Compound, Space group, System, Functional, Remark, Surface energy [J/m2]
monoclinic PdTiO4, P2/c, (110) surface, r²SCAN, -, 1.0
trigonal Ca4Y2Mn3Al9, P-3m1, (110) surface, r²SCAN, -, 1.2
rhombohedral GeSeS2, R-3, (12-32) surface, r²SCAN, -, 0.2
cubic Na3In3Sn5, P-43m, (210) surface, r²SCAN+rVV10, perhaps lowered by a distortion, 0.6